{"formula": "YScIrNi", "sg": "F-43m", "case": "(110) surface, 11.6 Å film", "xc": "r2SCAN meta-GGA", "mean nearest-neighbour distance [Å]": 2.740, "extent of the slab's atomic coordinates along the surface normal [Å]": 9.734, "minimum interatomic distance [Å]": 2.636}
{"formula": "GeHfTa", "sg": "P4/nmm", "case": "(001) surface, 7.4 Å thick", "xc": "r2SCAN meta-GGA", "mean nearest-neighbour distance [Å]": 2.733, "extent of the slab's atomic coordinates along the surface normal [Å]": 4.912, "minimum interatomic distance [Å]": 2.711}
{"formula": "Ti2NbC", "case": "(100) film, about 10 Å thick (on the ordered crystal's own axes), with Al for the outermost Ti", "xc": "DFT (PBEsol)", "mean nearest-neighbour distance [Å]": 2.207, "distance between the outermost atomic planes [Å]": 8.322, "distance from a substituted site to the nearest host atom in the film [Å]": 2.031}
{"formula": "Rh3V2", "sg": "Immm", "case": "(110) surface, 4.3 Å thick", "xc": "r2SCAN meta-GGA", "mean nearest-neighbour distance [Å]": 2.373, "extent of the slab's atomic coordinates along the surface normal [Å]": 2.073, "minimum interatomic distance [Å]": 2.343}
{"formula": "F6InMoZn", "sg": "P312", "case": "(11-20) surface, 8.2 Å thick", "xc": "HSE06 hybrid DFT", "mean nearest-neighbour distance [Å]": 2.040, "extent of the slab's atomic coordinates along the surface normal [Å]": 7.606, "minimum interatomic distance [Å]": 1.871}
{"formula": "CTi2", "sg": "Pnma", "case": "(100) surface, 14.9 Å thick", "xc": "r2SCAN meta-GGA", "mean nearest-neighbour distance [Å]": 2.098, "extent of the slab's atomic coordinates along the surface normal [Å]": 14.08, "minimum interatomic distance [Å]": 2.029}
{"formula": "Mg3La4Sc", "sg": "P4/mmm", "case": "(110) surface, 8.2 Å film", "xc": "r2SCAN meta-GGA", "mean nearest-neighbour distance [Å]": 3.305, "extent of the slab's atomic coordinates along the surface normal [Å]": 5.677, "minimum interatomic distance [Å]": 3.029}
{"formula": "AgIn5", "sg": "Cmmm", "case": "(010) surface, 13.1 Å thick", "xc": "r2SCAN meta-GGA", "mean nearest-neighbour distance [Å]": 3.185, "extent of the slab's atomic coordinates along the surface normal [Å]": 11.55, "minimum interatomic distance [Å]": 3.169}
{"formula": "MgTe", "sg": "R-3m", "case": "two-dimensional structure, 1L", "xc": "HSE06+D3", "mean nearest-neighbour distance [Å]": 2.780, "distance between the outermost atomic planes [Å]": 3.678, "lattice constant a [Å]": 4.614}
{"formula": "AuSbSn", "sg": "Pbca", "case": "(001) surface, 13.1 Å thick", "xc": "r2SCAN meta-GGA", "mean nearest-neighbour distance [Å]": 2.699, "extent of the slab's atomic coordinates along the surface normal [Å]": 11.07, "minimum interatomic distance [Å]": 2.687}
{"formula": "AlAsCa2Ge", "sg": "P2_1/m", "case": "(010) surface, 12.7 Å thick", "xc": "HSE06 hybrid DFT", "mean nearest-neighbour distance [Å]": 2.661, "extent of the slab's atomic coordinates along the surface normal [Å]": 11.03, "minimum interatomic distance [Å]": 2.384}
{"formula": "C4Ta2TiW", "case": "(100)-oriented film, ≈9 Å thick, Ti → V substitution at the outermost Ti sites", "xc": "DFT (PBEsol)", "mean nearest-neighbour distance [Å]": 2.077, "distance between the outermost atomic planes [Å]": 6.700, "distance from a substituted site to the nearest host atom in the film [Å]": 1.956}
{"formula": "AgSbSe3", "sg": "C2/m", "case": "(100) surface, 6.8 Å thick", "xc": "r2SCAN meta-GGA", "mean nearest-neighbour distance [Å]": 2.599, "extent of the slab's atomic coordinates along the surface normal [Å]": 4.995, "minimum interatomic distance [Å]": 2.555}
{"formula": "C5Hf4Ti", "sg": "I4/m", "case": "(100) surface, 14.4 Å thick", "xc": "r2SCAN meta-GGA", "mean nearest-neighbour distance [Å]": 2.202, "extent of the slab's atomic coordinates along the surface normal [Å]": 13.78, "minimum interatomic distance [Å]": 2.060}
{"formula": "AgMnZn", "sg": "P4/nmm", "case": "(110) surface, 3.9 Å thick", "xc": "r2SCAN meta-GGA", "mean nearest-neighbour distance [Å]": 2.461, "extent of the slab's atomic coordinates along the surface normal [Å]": 2.103, "minimum interatomic distance [Å]": 2.028}
{"formula": "Co", "sg": "P6/mmm", "case": "(0001) surface, 11.2 Å film", "xc": "DFT (PBEsol)", "mean nearest-neighbour distance [Å]": 2.300, "extent of the slab's atomic coordinates along the surface normal [Å]": 9.444, "minimum interatomic distance [Å]": 2.250}
{"formula": "GeSbY2", "case": "(001)-oriented film, around 8 Å in thickness, indices relative to the ordered structure's axes, outermost Y exchanged for Lu", "xc": "DFT (PBEsol)", "mean nearest-neighbour distance [Å]": 2.861, "distance between the outermost atomic planes [Å]": 6.808, "distance from a substituted site to the nearest host atom in the film [Å]": 2.928}
{"formula": "AlCoLiTa", "sg": "F-43m", "case": "(110) surface, 4.2 Å thick", "xc": "r2SCAN meta-GGA", "mean nearest-neighbour distance [Å]": 2.498, "extent of the slab's atomic coordinates along the surface normal [Å]": 4.679, "minimum interatomic distance [Å]": 2.307}
{"formula": "GeSi3W2", "sg": "Amm2", "case": "(010) surface, 6.9 Å thick", "xc": "r2SCAN meta-GGA", "mean nearest-neighbour distance [Å]": 2.521, "extent of the slab's atomic coordinates along the surface normal [Å]": 5.103, "minimum interatomic distance [Å]": 2.466}
{"formula": "In2MgRh3", "sg": "Cmmm", "case": "(010) surface, 20.1 Å thick", "xc": "r2SCAN meta-GGA", "mean nearest-neighbour distance [Å]": 2.717, "extent of the slab's atomic coordinates along the surface normal [Å]": 18.31, "minimum interatomic distance [Å]": 2.654}
{"formula": "In4AsSb3", "sg": "C2/m", "case": "(010) surface, 4.2 Å film", "xc": "r2SCAN meta-GGA", "mean nearest-neighbour distance [Å]": 2.748, "extent of the slab's atomic coordinates along the surface normal [Å]": 3.011, "minimum interatomic distance [Å]": 2.641}
{"formula": "perovskite CaHfS3", "case": "(100) surface, 10.4 Å thick", "xc": "HSE06 hybrid DFT", "mean nearest-neighbour distance [Å]": 2.516, "extent of the slab's atomic coordinates along the surface normal [Å]": 9.313, "minimum interatomic distance [Å]": 2.341}
{"formula": "GeMnY", "case": "(001)-oriented film, around 14 Å in thickness, indices relative to the ordered structure's axes, outermost Y exchanged for La", "xc": "DFT (PBEsol)", "mean nearest-neighbour distance [Å]": 2.619, "distance between the outermost atomic planes [Å]": 12.28, "distance from a substituted site to the nearest host atom in the film [Å]": 2.987}
{"formula": "SrMg6La5", "sg": "Immm", "case": "(001) surface, 8.4 Å film", "xc": "r2SCAN meta-GGA", "mean nearest-neighbour distance [Å]": 3.404, "extent of the slab's atomic coordinates along the surface normal [Å]": 5.621, "minimum interatomic distance [Å]": 3.373}
{"formula": "Ti3Mo2Zn", "sg": "P4/mmm", "case": "(101) surface, 12.0 Å film", "xc": "r2SCAN meta-GGA", "mean nearest-neighbour distance [Å]": 2.603, "extent of the slab's atomic coordinates along the surface normal [Å]": 10.57, "minimum interatomic distance [Å]": 2.454}
{"formula": "La2NiO6Ru", "sg": "P2_1/c", "case": "(010) surface, 11.3 Å thick", "xc": "r2SCAN meta-GGA", "mean nearest-neighbour distance [Å]": 2.054, "extent of the slab's atomic coordinates along the surface normal [Å]": 10.44, "minimum interatomic distance [Å]": 1.869}
{"formula": "MnPdS2", "sg": "R-3m", "case": "(10-10) surface, 5.4 Å film", "xc": "DFT (PBEsol)", "mean nearest-neighbour distance [Å]": 2.208, "extent of the slab's atomic coordinates along the surface normal [Å]": 5.547, "minimum interatomic distance [Å]": 2.118}
{"formula": "Cu2O", "sg": "Cmcm", "case": "(110) surface, 13.1 Å thick", "xc": "HSE06 hybrid DFT", "mean nearest-neighbour distance [Å]": 1.843, "extent of the slab's atomic coordinates along the surface normal [Å]": 11.06, "minimum interatomic distance [Å]": 1.800}
{"formula": "Ag3InSn2", "sg": "Cmcm", "case": "(010) surface, 8.5 Å film", "xc": "r2SCAN meta-GGA", "mean nearest-neighbour distance [Å]": 2.843, "extent of the slab's atomic coordinates along the surface normal [Å]": 8.189, "minimum interatomic distance [Å]": 2.767}
{"formula": "wurtzite-derived BeN2Si", "case": "(010) surface, 8.6 Å thick", "xc": "HSE06 hybrid DFT", "mean nearest-neighbour distance [Å]": 1.686, "extent of the slab's atomic coordinates along the surface normal [Å]": 7.199, "minimum interatomic distance [Å]": 1.614}
{"formula": "Ni3TiZn2", "sg": "P4/mmm", "case": "(110) surface, 7.7 Å thick", "xc": "r2SCAN meta-GGA", "mean nearest-neighbour distance [Å]": 2.446, "extent of the slab's atomic coordinates along the surface normal [Å]": 6.457, "minimum interatomic distance [Å]": 2.372}
{"formula": "O4RhSb", "sg": "P2_1/c", "case": "(010) surface, 4.6 Å thick", "xc": "HSE06 hybrid DFT", "mean nearest-neighbour distance [Å]": 1.938, "extent of the slab's atomic coordinates along the surface normal [Å]": 4.316, "minimum interatomic distance [Å]": 1.891}